OsSi in P213, on the lattice of FeSi; GW (G₀W₀@PBE) (remark: doubtful: the step to a band edge, which was taken from another method's bands, may not hold here); theoretical bandgap: 0.4 eV [expt.: unstrained OsSi (cubic FeSi type, P213): band gap = 0.34 eV (300 K)]
RuRh in P-6m2; GGA-PBEsol; volume: 13 Å³ per atom